Calculated properties

compound; symmetry; case; functional; remark; result; observed
ScCrIr6; #123; same cell size and shape as TiCrIr6; mTASK; -; density of states within about 0.2 eV of the Fermi level 0.542 states/eV per atom; -
ordered Ga0.4Al0.6P; #160; +3.6% [11-20] uniaxial strain; GFN1-xTB (tight binding); -; volume 22.2 Å³/atom; -
YTiTa2O8; #3; -; SCAN+rVV10; -; "onset of strong absorption (10 per μm) 4.455 eV; reflectance at 589 nm 15.08 %; refractive index at 589 nm 2.253; extinction coefficient at 589 nm 0.175; refractive index at 193 nm 2.362; extinction coefficient at 193 nm 1.327"; -
tin disulfide (SnS2); -; 2D slab; SCAN; -; ionization potential 7.12 eV; -
InTlF6; R-3; -; SOGGA11; doubtful: it relaxed to a cell whose proportions differ from the given one's by over 8%; calculated smallest direct gap 2.895 eV; -
Co2InAg3Al4; Amm2; -; HISS; -; calculated band gap 0.00 eV; -
ZrWSe2Te2; #164; -; rev-vdW-DF2; -; volume 24.5 Å³/atom; -
SrB6; Pm-3m; -; PET-OMat-S (machine-learned potential); -; "longitudinal speed of sound in a polycrystal 9.388 km/s; transverse speed of sound in a polycrystal 5.786 km/s; elastic Debye temperature 866.6 K"; Debye temperature = 889 K
Ca6In2O; #225; -; LDA; doubtful: it includes the strain energy of another functional's geometry; formation energy -0.98 eV/atom; -
Hf4InC2Bi; P-6m2; -; LDA; -; density of states within about 0.2 eV of the Fermi level 0.289 states/eV per atom; -
Cr3Co4Sn2; #164; -; PET-OMat-S (machine-learned potential); not the ground state; formation energy 0.11 eV/atom; -
Fe8Al3; #166; moments aligned ferromagnetically; PBEsol; -; formation energy -0.21 eV/atom; -
AgAuNiSn; P3m1; at 5 GPa; HSEsol; doubtful; mean Fermi velocity 5.781 10⁵ m/s; -
β-acetonitrile (C2H3N); #36; -; HSE06+D3; -; calculated band gap 8.22 eV; -
Ge3Sn8C; #156; +1.5% isotropic strain within the (0001) plane; r²SCAN; -; "density of states within about 0.4 eV of the Fermi level 0.144 states/eV per atom; energy relative to the unstrained cell 3.908 meV/atom; mean in-plane stress, positive in tension 1.521 GPa"; -
RaSrCaFeS6; #216; moments aligned ferromagnetically; PBEsol; -; "lattice constant a 9.683 Å; density 4.403 g/cm³; mean distance to the nearest neighbour 2.507 Å"; -
Cs2UI6; P-3m1; -; PBEsol; -; formation energy -1.35 eV/atom; -
VMnGa; #107; -; r²SCAN; -; volume 12.5 Å³/atom; -
Ba4Ni; Pm-3m; -; HSE06; without LO-TO splitting; highest zone-center phonon 91 cm-1; -
Rb2AsSiH; P21/m; -; r²SCAN; -; mean distance from the Si site to its first shell of neighbours 1.564 Å; -
Fr9SbP2; #71; -; PBEsol; -; formation energy -0.13 eV/atom; -
RhCo3Ag3Pt; #115; -; r²SCAN; -; formation energy 0.24 eV/atom; -
molybdenum trifluoride (MoF3); #221; -; SCAN; -; magnetic moment 0.75 μB/atom; -
Tl2PuCl6; P-3m1; -; HLE17; -; magnetic moment 0.44 μB/atom; -